DFT results

- MgCdZn2O4 (P3m1): SevenNet-l3i5 (machine-learned potential) GH 32.74 GPa, Young's modulus (Voigt–Reuss–Hill average) 89.67 GPa, C11 158.4 GPa, C12 91.37 GPa, C13 88.19 GPa, C33 180.6 GPa